First-principles data

formula & case & theory & remark & result \\
\hline
amorphous SiO2 with 4.1 F per nm² & etch step (*O)3SiF + HF(g) + NH3(g) → (*O)2SiF2 + *OH + NH3(g) (HF breaking the Si-O back bond, with NH3 as the proton's relay), at the Si that starts bonded to F at 1.56, O at 1.61, O at 1.62 and O at 1.64 Å, whose 1.64 Å bond breaks, 1.45 nm² cell & rev-vdW-DF2//r2SCAN+rVV10 & not checked against measurements; one patch of a glass that a learned potential made; one site of one small amorphous model; the surface is metastable, as it has a lower form & combined adsorption energy E_ads of both molecules in the pre-reaction complex (negative if favourable) -1.27 eV; ΔE (separated reactants → separated products) -1.18 eV; ΔE on going from isolated reactants to isolated products at the preferred site among those tested -1.28 eV; reaction energy from separated reactants to adsorbed products -2.01 eV; energy required to desorb the volatile reaction product 0.83 eV \\
a-Si3N4 (NH2 areal density = 4.3 nm⁻², NH areal density = 4.3 nm⁻²) & etch step (*N)2(*NH)Si(NH2) + HF(g) + NH3(g) → (*N)2(*NH)SiF + NH3(g) + NH3(g) (HF replacing NH2, with NH3 as the proton's relay), at the silicon atom originally bound to nitrogen at 1.71, 1.71, 1.81 and 1.85 Å, with the 1.71 Å bond being cleaved, 1.16 nm² slab model & r2SCAN+rVV10 & not checked against measurements; a proton is already shared or passed in the adsorbed state; one patch of a glass that a learned potential made; one site of one small amorphous model; the surface is metastable, as it has a lower form & combined adsorption energy E_ads of both molecules in the pre-reaction complex (negative if favourable) -1.64 eV \\